{"compound": "CuAu-type NbIr", "method": "DFT-PBEsol", "DOS within ~0.2 eV of E_F [states/eV per atom]": 0.805, "average band velocity magnitude at E_F [10⁵ m/s]": 6.273}